Simulation summary

Compound	System	Functional	Remark	Result
methylated amorphous SiO2 as a model for SiOCH, with 2.8 Si–CH3 nm⁻² and 1.4 OH nm⁻²	reaction PhCOOH → C7H5O2* + H* (by O-H scission, opening one of the surface's Si-O bonds; PhCOOH = benzoic acid), A = 1.45 nm² per cell	optB88-vdW//r²SCAN+rVV10	r2SCAN+rVV10 missed its lab check on barriers; one patch of a glass that a learned potential made; the slab may have a lower form	activation barrier from the adsorbed state 1.71 eV; saddle-point energy relative to the isolated reactants 0.65 eV
otherwise clean silicon(001)-2×1, strained by +1.5% in-plane	reaction H* + H* → H2(g) (recombinative desorption) at the two atoms of one dimer (Si-H and Si-H), A = 2.44 nm² per surface cell	RPBE//r²SCAN+rVV10	r2SCAN+rVV10 missed its lab check on barriers	activation energy Ea 2.32 eV; backward barrier from the adsorbed products 0.60 eV